DFT results

Within harmonic transition-state theory on rev-vdW-DF2, the elementary step Al(Me-AMD)I* → AlI* + Me-AMD* over the Al–Ni-terminated (110) surface of NiAl (Me-amd: N,N'-dimethylacetamidinate) (remark: this method missed its lab check on barriers; only an estimate, as no saddle converged) is found to have a 200 °C forward rate constant, log10(k/s⁻¹) of 5.8, a 300 °C forward rate constant, log10(k/s⁻¹) of 6.8, a 400 °C forward rate constant, log10(k/s⁻¹) of 7.5 and a lg(k_rev/s⁻¹) at 300 °C, site-normalised, unit coverages of 12.2.
Within optB88-vdW//PBE0-D3(BJ), the gas-phase reaction SiF3CH3 → SiF3CH2 + H (remark: not checked against measurements) is found to have a 298 K enthalpy of reaction of 425.9 kJ mol⁻¹.
Within HISS, an interstitial O2 molecule in amorphous In-Ga-Zn oxide (In:Ga:Zn = 1:3:6) (at a site beside a void where it rests at charge 0 as a triplet O2 molecule, with O bonded to no metal, and O bonded to no metal) (remark: a learned potential made the glass; not checked against measurements, and a related check on crystals missed; one site in one model) is found to have an effective U of the defect of -0.36 eV.
Within HSE06 hybrid DFT, magnesium on the silicon site in beta-Si3N4 [P63/m] (charge-state-specific ground-state geometry) (remark: the supercell may bias an open shell's anisotropy; not checked against measurements) is found to have a strain derivative of the defect formation energy, dE_f/dε, for biaxial tension in the (001) plane, q = -1, E_F at the VBM of -259 meV/%, a dE_f/dε for uniaxial stress ∥ [100] (ε > 0 in tension, q = -1, E_F = E_VBM, min. over orientations) of -115 meV/% and a max ∂E_form/∂ε for [100] uniaxial stress, tension positive, maximum taken over orientations, charge state q = -1, ε_F = VBM of -24 meV/%.
Within r²SCAN with a full core hole, an O atom (of a hydroxyl; neighbours In at 2.20 Å (which has 6 O), In at 2.27 Å (6 O), In at 2.37 Å (5 O); H at 0.977 Å; 0.98 Å from the defect) at interstitial H (charge +1; as a hydroxyl; nearest metals In at 2.5 Å, In at 2.7 Å, In at 2.7 Å, In at 2.9 Å and In at 3.2 Å) in a-In-Ga-O (cation ratio In:Ga = 3:1) (remark: such values missed their lab check; a learned potential made the glass) is found to have an oxygen K-edge absorption threshold shift ΔE relative to the same atom in the absence of the defect of 2.29 eV and a change in oxygen K-edge X-ray absorption centroid energy from that of the same atom without the defect of 1.04 eV.
An O atom (bonded to 2 In and 1 Zn; to 3 In and 1 Zn without the defect; 2.85 Å from the defect) at an O vacancy holding one H (charge +1; as H on metal; the missing O was bonded to 2 In and 2 Zn; nearest metals In at 1.9 Å, Zn at 1.9 Å, In at 2.4 Å, Zn at 2.4 Å and Zn at 3.7 Å) in amorphous indium gallium zinc oxide with an atomic ratio of In:Ga:Zn = 2:1:3 was studied in r2SCAN meta-GGA (remark: such values missed their lab check; a learned potential made the glass), where its ¹⁷O quadrupole coupling C_Q (eQV_zz/h) equals -4.61 MHz and its quadrupole asymmetry parameter η equals 0.82.
Within HSE06 on r²SCAN geometries, an In atom (bonded to 5 O at 2.06 to 2.22 Å) in amorphous indium gallium zinc oxide with an atomic ratio of In:Ga:Zn = 3:1:2 (defect-free quenched configuration #6) (remark: such values missed their lab check, which had only other elements; a learned potential made the glass) is found to have a nuclear quadrupole interaction constant C_Q(¹¹⁵In) of -121 MHz.
SiMe3(OH) adsorbed on Si0.5Ge0.5(100)-(2×1), with one H on each dimer atom (molecular adsorbate, areal density 0.82 nm⁻²) was studied in rev-vdW-DF2//r²SCAN+rVV10 (remark: not checked against measurements; one random arrangement of the alloy), where its adsorption energy E_ads (negative = exothermic) equals -0.37 eV.
Within r²SCAN+rVV10//rev-vdW-DF2, the CHNH2 adsorbate on the Hf/N-terminated HfN(100) facet (remark: the same calculation in rev-vdW-DF2 missed its lab check) is found to have a ΔE_form with CH4, NH3 and H2 gases as the energy reference of 1.48 eV.
Within DFT-LDA, AbBcBbA BcCaCcB-stacked bilayer MoSi2N4 with parallel layer orientation (stacking sequence read from the bottom up, capital letters denote anions) (remark: not checked against measurements) is found to have a calculated bandgap energy of 1.60 eV.
polar Pca2₁ HfO2 with cation-site Sc and anion-site F fractions of 6.25% and 3.12% respectively (σ = 0, single SQS configuration, Hf30Sc2O62F2) was studied in r²SCAN+rVV10, where its average QTAIM atomic charge of Sc equals 2.14 e, its average QTAIM atomic charge of Hf equals 2.73 e, its average QTAIM atomic charge of O equals -1.36 e and its average QTAIM atomic charge of F equals -0.82 e.
Within LAK + Boltzmann transport with a constant relaxation time, Pd3Bi2S2 (palladium bismuth sulfide) [I213] (at the r2SCAN equilibrium geometry) (remark: the same calculation in r2SCAN missed its lab check on Hall coefficients for a constant mean free path) is found to have an ordinary R_H (295 K, B → 0) of 9.07 ×10⁻¹⁰ m³/C.
oxygen vacancy near the Al2O3/Si(001) interface (interface 2 between the lower (001) face of Si and amorphous Al2O3, 3.8 Å into the Al2O3, 3 Al nearest neighbours) was studied in HSE06 hybrid DFT (remark: one site in one model; includes a wider rearrangement of the stack; not converged with the cell's size; an unsure charge correction; a lower structure may be missing; this method missed its lab check; includes rebonding), where its ΔQ (+2/0) equals 13.2 amu^½ Å.
An O atom (bonded to 1 Al at 1.84 Å and 2 In at 2.09 to 2.17 Å; 1.9 Å into the amorphous InGa3Zn2O8 from the interface) in a stack of amorphous Al2O3 on amorphous InGa3Zn2O8 was studied in HSE06 ΔSCF (remark: atoms' shifts narrowly missed their lab check; one small model of the interface), where its O 1s BE shift (reference: mean peak position inside the amorphous InGa3Zn2O8 film) equals -0.82 eV.
Within ωB97M-V//ωB97X-D3(BJ), the gas-phase dissociative electron attachment e⁻ + CF3CH=CF2 → CF2=CH⁻ + CF3 (parent molecule: 1,1,3,3,3-pentafluoropropene) (remark: not checked against measurements) is found to have a reaction threshold energy from thermochemistry at 0 K of 2.89 eV.
Within rev-vdW-DF2, Cu(CH3N(CH3)CH2C(CH3)O)(dmap) adsorbed on Al-terminated θ-CuAl2(001) (dmap: 1-dimethylamino-2-propoxide) (remark: a bond is so stretched that an adsorbate may be little more than its pieces; some starts fell apart, so it may be short-lived) is found to have a sum of net atomic Bader charges over the adsorbate of -2.65 e, a ΔΦ upon adsorption (1 adsorbate per 1.83 nm²) of -1.16 eV and a highest adsorbate normal-mode frequency (harmonic approximation) of 3053 cm-1.
a Si dangling bond (backed by two O and one Ge) with added Cl near the interface of SiO2 on Ge(001) (1.1 Å into the amorphous SiO2 from interface 2) was studied in r2SCAN meta-GGA (remark: one site in one model; the site was built around H, so may be tight; a lower structure may be missing; not checked against measurements), where its E_b vs. free Cl atom (E_F = E_V of Ge, positive if bound) equals 3.44 eV, its binding energy relative to an isolated Cl atom with the Fermi level at Ge midgap (positive = bound) equals 3.57 eV and its binding energy referenced to a single Cl atom in vacuum (n-type limit with E_F at the Ge CBM, positive for exothermic binding) equals 3.70 eV.
Within r²SCAN+rVV10, the band of the O-H stretch of OH bonded to two Hf (the highest in wavenumber of 3 such; one mode per cell) on a-HfO2 with 6.7 surface OH sites per nm² (1.2 nm² per periodic cell) (remark: not checked against measurements; one small patch, and a learned potential made the glass) is found to have an infrared intensity per cell for polarization perpendicular to the surface of 43 km/mol.
Within r²SCAN+rVV10//rev-vdW-DF2, the cleavage of adsorbed SiIOCH(CH2N(CH3)2)(CH3) into surface-bound 1-dimethylamino-2-propoxide and SiI on the silicon-terminated (111) face of NiSi2 (dmap: 1-dimethylamino-2-propoxide) (remark: the same calculation in rev-vdW-DF2 missed its lab check) is found to have an activation energy from the adsorbed reactant of 0.22 eV.
the reaction Ru(EtCp)* + O* → Ru(cyclo[C(CHCH3)CHCHCHCH])* + OH* on Ru(0001) was studied in harmonic transition-state theory on optB88-vdW//rev-vdW-DF2 (remark: the same calculation in rev-vdW-DF2 missed its lab check on barriers; the barrier may be too low, as DFT didn't follow the whole path), where its log10(k_f/s⁻¹) at 200 °C, per site at unit coverages equals -2.0, its log10(k_f/s⁻¹) at 300 °C, per site at unit coverages equals 0.6, its log10(k_f/s⁻¹) at 400 °C, per site at unit coverages equals 2.4 and its lg(k_rev/s⁻¹) at 300 °C, site-normalised, unit coverages equals 7.5.
Sn on P's site at the coherent twin boundary on (111) in GaP [F-43m] (a rotation twin, charge -1, relative to its site in the bulk on the polar fault's lower-energy side) was studied in PBEsol on rescaled r²SCAN geometries (VASP) (remark: not checked against measurements; uncertain by about 0.005 eV from the potential step across the fault), where its segregation energy in a hexagonally stacked layer 1.2 Å from the fault centre towards the cation face equals -0.025 eV and its site energy at 2.0 Å from the fault center toward the anion face (cubic stacking) equals -0.004 eV.
Within HSE06 at r²SCAN's lattice, interstitial hydrogen in α-Al2O3 [R-3c] (charge +1, C1 symmetry, local vibrational mode: the highest of 3, mainly a stretch of O-H) (remark: rough, as the stretch pulls hard on its neighbours) is found to have a harmonic vibrational wavenumber of 3223 cm-1.
gaseous MoF4(NH2) (name: amidotetrafluoromolybdenum) was studied in ωB97X-D3(BJ), where its smallest molybdenum–fluorine internuclear separation (central atom to ligand) equals 1.823 Å, its largest Mo–F separation between centre and ligand equals 1.881 Å, its molybdenum–nitrogen distance equals 1.859 Å, its smallest F–Mo–F valence angle equals 90 °, its largest ∠F–Mo–F equals 178 ° and its narrowest F–Mo–N angle equals 89 °.
Molybdenum on the boron site in BN [F-43m] (defect charge +1, spin moment 2 μ_B, phonon-electron scattering not included) was studied in r²SCAN + T-matrix and Boltzmann transport (remark: this method missed its lab check on dopants that give free carriers; the defect's scattering is probably a little low; leaves out scattering by the defect's spin or reorientation), where its defect concentration n_d that lowers κ_L by 10% at 300 K equals 3.2e+18 cm⁻³ and its defect concentration n_d that lowers κ_L by 50% at 300 K equals 5.5e+19 cm⁻³.